Calculated properties

Calculations on the (010) surface of PrNiGe2 (Cmcm) (ending in Ge over Pr) with r²SCAN yield an isotropic surface stress f (tensile positive) of 0.4 N/m.
Calculations on a (101) slab of CaRh2Sn2 (P4/nmm, no. 129) (outermost layer a half layer of Ca, subsurface RhSn) with r²SCAN yield an isotropic surface stress f (tensile positive) of 1.5 N/m.
Calculations on the (10-11) surface of Co3Sn2S2 (R-3m) (ending in half a plane of CoSn over S) with r²SCAN yield an isotropic surface stress f (tensile positive) of 0.6 N/m.
Calculations on a (100) slab of Sc6Ni5 (Immm, no. 71) (outermost layer Sc6Ni5, subsurface Sc6Ni5) with r²SCAN yield an isotropic surface stress f (tensile positive) of 1.6 N/m.
Calculations on the (101) surface of Tb2BiO2 (I4/mmm) (ending in half a plane of Bi over O) with r²SCAN yield an isotropic surface stress f (tensile positive) of 0.8 N/m.
Calculations on the (131) surface of YNiGe3 (Cmmm) (ending in NiGe3 over 2 Y) with r²SCAN yield an isotropic surface stress f (tensile positive) of 0.1 N/m.
With r²SCAN, we obtain for a (001) slab of Sc5As4Te (Immm, no. 71) (outermost layer a half layer of ScTe, subsurface As) an isotropic surface stress f (tensile positive) of 1.4 N/m.
With r²SCAN, we obtain for the (11-1) surface of Lu5Ru2O12 (C2/m) (ending in Lu over 2 O) an isotropic surface stress f (tensile positive) of 2.0 N/m.
With r2SCAN+rVV10, we obtain for a (001) slab of ZrMo2O8 (C2/m, no. 12) (outermost layer O, subsurface Mo) an isotropic surface stress f (tensile positive) of 0.0 N/m.
With r2SCAN+rVV10, we obtain for the (112) surface of Ba2MnPd3Sb4 (P-4m2) (ending in PdSb over Ba2MnPdSb2) an isotropic surface stress f (tensile positive) of 0.3 N/m.
Calculations on the (10-10) surface of BaPd3Cu2 (P6/mmm) (ending in half a plane of BaPd over Cu) with r²SCAN yield an isotropic surface stress f (tensile positive) of 1.8 N/m.
With r2SCAN+rVV10, we obtain for a (116) slab of In2AlSb3 (I-4m2, no. 119) (outermost layer In2AlSb3, subsurface In2AlSb3) an isotropic surface stress f (tensile positive) of 0.5 N/m.
With r²SCAN, we obtain for the (110) surface of Sr2IrN2 (I4/mmm) (ending in Sr2IrN2 over Sr2IrN2) an isotropic surface stress f (tensile positive) of 1.0 N/m.
With r²SCAN, we obtain for the (001) surface of ScMgGa2 (P4/mmm) (ending in half a plane of ScMg over 2 Ga) an isotropic surface stress f (tensile positive) of -2.6 N/m.
With r2SCAN+rVV10, we obtain for a (11-20) slab of CdSe (P63mc, no. 186) (outermost layer CdSe, subsurface CdSe) an isotropic surface stress f (tensile positive) of 0.3 N/m.
Calculations on a (101) slab of Cu3Si (I4/mmm, no. 139) (outermost layer a half layer of Cu, subsurface Si, Cu and Cu) with r²SCAN yield an isotropic surface stress f (tensile positive) of 1.1 N/m.
With r2SCAN+rVV10, we obtain for a (10-1) slab of Ti2Te3 (P21/m, no. 11) (outermost layer Te, subsurface Te and TiTe) an isotropic surface stress f (tensile positive) of 0.4 N/m.
With r²SCAN, we obtain for a (010) slab of Cu2ZnSiSeS3 (Cm, no. 8) (outermost layer CuS, subsurface ZnSiSeS) an isotropic surface stress f (tensile positive) of 0.3 N/m.
With r2SCAN+rVV10, we obtain for a (0001) slab of BaAgP (P63/mmc, no. 194) (outermost layer a half layer of Ba, subsurface AgP) (remark: The ionisation energy lies outside the usual range, so it may be wrong) an isotropic surface stress f (tensile positive) of 0.5 N/m.
Calculations on a (010) slab of CuCr2O6 (P-1, no. 2) (outermost layer a half layer of Cu, subsurface O) with r²SCAN yield an isotropic surface stress f (tensile positive) of -1.1 N/m.
Calculations on a (110) slab of Cu2HgSnSe4 (Pmn21, no. 31) (outermost layer Se, subsurface Hg) with r2SCAN+rVV10 yield an isotropic surface stress f (tensile positive) of -0.1 N/m.
With r²SCAN, we obtain for a (111) slab of Mn3InC (Pm-3m, no. 221) (outermost layer a half layer of C, subsurface Mn3In) an isotropic surface stress f (tensile positive) of 1.1 N/m.
With r2SCAN+U, we obtain for a (131) slab of Mg5CoO6 (C2/m, no. 12) (outermost layer Mg5CoO6, subsurface Mg5CoO6) an isotropic surface stress f (tensile positive) of 3.6 N/m.
Calculations on a (010) slab of LaPd (Cmcm, no. 63) (outermost layer La, subsurface Pd) with r²SCAN yield an isotropic surface stress f (tensile positive) of 1.5 N/m.
Calculations on a (001) slab of Ba2SrRhO6 (C2/m, no. 12) (outermost layer a half layer of Sr, subsurface O) with r²SCAN yield an isotropic surface stress f (tensile positive) of 1.0 N/m.
With r²SCAN, we obtain for a (110) slab of C15 CaPd2 (outermost layer a half layer of Pd, subsurface CaPd) an isotropic surface stress f (tensile positive) of 1.1 N/m.
Calculations on a (010) slab of Sn2P2S6 (Pc, no. 7) (outermost layer a half layer of S, subsurface a half layer of S and SnP) with r²SCAN yield an isotropic surface stress f (tensile positive) of -0.1 N/m.
With r²SCAN, we obtain for a (20-1) slab of Cu5Sn2S7 (C2, no. 5) (outermost layer a half layer of Cu, subsurface S) an isotropic surface stress f (tensile positive) of -0.1 N/m.
With r²SCAN, we obtain for a (0001) slab of GdAl3 (R-3m, no. 166) (outermost layer Gd, subsurface 3 Al) an isotropic surface stress f (tensile positive) of 1.8 N/m.
Calculations on a (101) slab of DyCoSn (Pnma, no. 62) (outermost layer DySn, subsurface Dy) with r²SCAN yield an isotropic surface stress f (tensile positive) of 1.1 N/m.
Calculations on a (100) slab of TaNbMn2 (P4/mmm, no. 123) (outermost layer a half layer of Mn, subsurface TaNb) with r²SCAN yield an isotropic surface stress f (tensile positive) of 2.4 N/m.
Calculations on a (110) slab of antiperovskite Fe3RhN (outermost layer a half layer of Fe, subsurface FeRhN) with r²SCAN yield an isotropic surface stress f (tensile positive) of -0.3 N/m.